First-principles data

Within DFT (LDA), the (110) surface of fluorite-type LaH2 (Fm-3m) (4.0 Å film) is found to have a density of states within about 0.2 eV of the Fermi energy of 0.434 states/eV per atom. Within DFT-PBEsol, the (001) surface of PtCoFe2 (No. 63) (8.1 Å thick layer) is found to have a density of states within about 0.2 eV of the Fermi energy of 0.768 states/eV per atom, a spin polarization around the Fermi energy of -50.28 % and a largest local magnetic moment (spin contribution) of 3.008 Bohr magnetons. gamma-Nb4N3 (I4/mmm) was studied in DFT-PBEsol, where its density of states within about 0.2 eV of the Fermi energy equals 0.403 states/eV per atom. Within DFT-PBEsol, the (110) surface of CsCl-type AuMg (9.3 Å thick layer) is found to have a density of states within about 0.2 eV of the Fermi energy of 0.343 states/eV per atom. CoSr2H6 (No. 225) was studied in DFT (LDA), where its density of states within about 0.2 eV of the Fermi energy equals 0.175 states/eV per atom. Within DFT-PBE, VTiSi4 (No. 22) is found to have a density of states within about 0.2 eV of the Fermi energy of 0.327 states/eV per atom. The (100) surface of PtAuSn8 (C222) (6.4 Å film) was studied in DFT-PBEsol (remark: doubtful: the cells may differ in a second way, such as a distortion that only some of them made, so their differences needn't come from the stated change), where its density of states within about 0.2 eV of the Fermi energy equals 0.346 states/eV per atom. Within LDA (VWN), the (110) surface of FeAl (iron monoaluminide) (No. 221) (10.1 Å thick layer) is found to have a density of states within about 0.2 eV of the Fermi energy of 1.034 states/eV per atom, a spin polarization around the Fermi energy of -55.42 % and a largest local magnetic moment (spin contribution) of 1.730 Bohr magnetons. The (001) surface of CuAl5 (P2/m) (13.3 Å film) was studied in PW91, where its density of states within about 0.2 eV of the Fermi energy equals 0.379 states/eV per atom. The (11-20) surface of CuCo (No. 187) (4.9 Å thick layer) was studied in DFT-PBEsol, where its density of states within about 0.2 eV of the Fermi energy equals 1.089 states/eV per atom, its spin polarization around the Fermi energy equals -69.55 % and its largest local magnetic moment (spin contribution) equals 1.847 Bohr magnetons. A thin film exposing the (010) face of Al3Cu2 (~9 Å slab cut parallel to the {331} planes of the cubic parent structure) was studied in RPBE, where its density of states within about 0.2 eV of the Fermi energy equals 0.361 states/eV per atom. The (100) surface of MoNbAs4 (No. 12) (8.4 Å thick layer) was studied in DFT-PBE, where its density of states within about 0.2 eV of the Fermi energy equals 0.698 states/eV per atom. The (001) surface of WGeSi (No. 63) (9.3 Å thick layer) was studied in DFT-PBE, where its density of states within about 0.2 eV of the Fermi energy equals 0.597 states/eV per atom. Within rev-vdW-DF2, a thin film exposing the (10-10) face of VSc2N3 (~8 Å slab cut parallel to the {211} planes of the cubic parent structure) is found to have a density of states within about 0.2 eV of the Fermi energy of 0.479 states/eV per atom. hexagonal iron monogermanide (No. 191) was studied in DFT (LDA), where its density of states within about 0.2 eV of the Fermi energy equals 0.863 states/eV per atom, its spin polarization around the Fermi energy equals -59.23 % and its largest local magnetic moment (spin contribution) equals 1.298 Bohr magnetons. In the lab, it shows an ordered moment of 1.67 μB (hexagonal, for Fe, 4.2 K). Within DFT-r2SCAN, the (0001) surface of hexagonal close-packed metallic silver (9.5 Å thick layer) is found to have a density of states within about 0.2 eV of the Fermi energy of 0.288 states/eV per atom.